DFT results

Task: estimate the r2SCAN+rVV10 result for a surface Ta atom (bonded to 10 Ta, and to W and 2 Cl of the adsorbate; level with the adsorbate-free surface's top heavy atom; one of 4 alike) beside the adsorbed product of the step WCl5 → WCl4* + Cl* on bare (110)-oriented tantalum surface (surface coverage 0.81 nm⁻²) (remark: the product may have lower forms).
Answer: shortest bond length Ta-Ta 2.75 Å, longest bond length Ta-Ta 3.50 Å, bond length Ta-W (to the adsorbate) 2.59 Å, shortest bond length Ta-Cl (to the adsorbate) 2.75 Å and longest bond length Ta-Cl (to the adsorbate) 2.80 Å